First-principles data

Within HSE06-D3(BJ)//r2SCAN+rVV10, the reaction O-H* + Mn(iPr-amd)2 → O-Mn(iPr-amd)* + HiPr-amd (Mn(iPr-amd)2 = bis(N,N'-diisopropylacetamidinato)manganese) at a full inhibitor layer of (dimethylamino)trimethylsilane (bound by SiMe3(NMe2) + H* → SiC3H9* + C2H7N; 2.8 per nm²) on a-SiO$_2$ (4.1 OH/nm²) (1.45 nm² cell) (remark: not checked against measurements; a higher saddle may lie on the way; one patch of a glass that a learned potential made; the slab has a lower form) is found to have an apparent activation energy relative to the separated reactants of 2.28 eV and an activation barrier from the adsorbed state of 3.21 eV.